Computed values

r2SCAN+rVV10 run on a-SiC:H (42 at.% H, Si40C44H60), one CO2 molecule, energetically preferred site in one glass model, centered 2.25 Å from the nearest atom of the unperturbed network, closest approach O–H at 2.35 Å (remark: not checked against measurements; the glass is a bond-switching model; for the intact gas, which may also react with the glass) finished: solution energy (from the free gas, negative if bound) = -0.23 eV, zero-point correction to the solution energy = 0.03 eV
r2SCAN on r2SCAN+rVV10 geometries run on amorphous Al2SiO5, one He atom, at one cell's lowest site, centred 2.62 Å from the nearest atom of the undisturbed glass, closest contact He to O 2.64 Å (remark: not checked against measurements; a learned potential made the glass) finished: solution energy (from the free gas, negative if bound) = 0.07 eV
r2SCAN meta-GGA run on an extra Au atom in amorphous W4N, relaxed from the largest voids, mean over sites (remark: not checked against measurements; a learned potential made the glass) finished: solution energy (against bulk Au) = 1.30 eV
RPBE on rescaled r2SCAN geometries run on TiSi2 in Fddd, P at a vacancy trap on the Si sublattice, P neighbouring 5 Ti and 9 Si, vacancy creation included, P from PH3 precursor giving off H2, Si removed to its elemental phase (remark: not checked against measurements) finished: solution energy (without zero-point energy) = -0.23 eV, solution energy (with zero-point energy from r2SCAN) = -0.41 eV
DD-PBE0 on r2SCAN geometries run on interstitial Co in amorphous SiOCN containing 11% H, q = 0, average of the lowest-energy sites of the cells (remark: not checked against measurements; the glass is a bond-switching model; an electronic state is unsure; this method may prefer other sites) finished: solution energy (against a free Co atom) = -1.22 eV
r2SCAN+rVV10 on rescaled r2SCAN geometries run on CuAl2 in I4/mcm, interstitial I, most stable site, I taken from I2 gas (remark: not checked against measurements; the small cell strains the interstitial, raising its energy) finished: solution energy (without zero-point energy) = 4.43 eV, solution energy (with zero-point energy from r2SCAN) = 4.45 eV
PBEsol on r2SCAN geometries run on one Ba interstitial in FSG (SiOF) with 7% F, charge q = +1, EF − E_VBM = Eg/2, mean of the per-cell minimum-energy sites (remark: not checked against measurements; the glass is a bond-switching model) finished: solution energy (against bulk Ba) = -1.13 eV, solution energy (against a free Ba atom) = -3.24 eV
RPBE on r2SCAN geometries run on Mo2C in Pbcn, interstitial Co (remark: not checked against measurements) finished: solution energy (against bulk Co) = 3.38 eV
PBEsol on rescaled r2SCAN geometries run on RuTi in Pm-3m, H in an interstitial position (H(i)), H absorbed from H2 gas into its preferred site, coordinated to 2 Ru and 2 Ti (remark: not checked against measurements) finished: solution energy (without zero-point energy) = 0.38 eV, solution energy (with zero-point energy from r2SCAN) = 0.48 eV
r2SCAN+rVV10 on r2SCAN geometries run on Tl interstitial in a-Si3N4, charge q = +1, EF − E_VBM = Eg/2, mean of the per-cell minimum-energy sites (remark: not checked against measurements; a learned potential made the glass; the guest binds to a flaw of the glass in some cells; the glass settled further in some cells) finished: solution energy (against bulk Tl) = 1.28 eV, solution energy (against a free Tl atom) = -1.07 eV
PBEsol on r2SCAN geometries run on Al interstitial in a-In2O3, charge q = +3, EF − E_VBM = Eg/2, mean of the per-cell minimum-energy sites (remark: not checked against measurements; a learned potential made the glass) finished: solution energy (against bulk Al) = -7.38 eV, solution energy (against a free Al atom) = -11.19 eV
PBEsol on rescaled r2SCAN geometries run on Ni3Si in Pm-3m, B in an interstitial position (B(i)), energetically favored site, boron surrounded by 6 Ni, supplied by B2H6 decomposition giving off H2 (remark: not checked against measurements) finished: solution energy (without zero-point energy) = 0.85 eV, solution energy (with zero-point energy from r2SCAN) = 0.56 eV